Computed values

When Zr substituting for Ti (next to 8 Ti and 4 Zn) in Ti4AuZn (P4/mmm) (1 in 16) is calculated with r2SCAN+SOC, the ΔE_sub is 0.11 eV.
When S substituting for C (next to 3 Hf and 3 Zr) in Hf4Zr3C2N5 (Cm) (1 in 6) is calculated with optPBE-vdW (remark: doubtful: it includes the strain energy of another functional's geometry), the ΔE_sub is 0.10 eV.
We ran DFT (LDA) on the point defect Bi_Cd in stannite copper cadmium tin sulfide (1 of 4 replaced) (remark: doubtful: it includes the strain energy of another functional's geometry) and found that its ΔE_sub is 2.04 eV.
We ran DFT (r2SCAN) on the point defect Ti_Y in Y₂HfP₃ (P3̄m1) (1 of 8 replaced) and found that its ΔE_sub is 2.10 eV.
When Ag substituting for Ti in TiS (P63/mmc) (1 in 18) is calculated with SevenNet-l3i5 (machine-learned potential), the ΔE_sub is 3.15 eV.
We ran r2SCAN+D3(BJ) on the point defect Te_Se (next to 1 Sn and 2 Zr) in ZrSnS₂Se₂ (C2/m) (1 of 8 replaced) and found that its ΔE_sub is 0.69 eV.
When the point defect Ge_Sn in In₂SnTe (I4̄2d) (1 of 8 replaced) is calculated with SevenNet-0 (machine-learned potential), the ΔE_sub is 0.01 eV.
When the point defect Bi_Sn in HfPd₉Sn₂ (P4/mmm) (1 of 4 replaced) is calculated with hybrid DFT (HSE06), the ΔE_sub is 1.15 eV.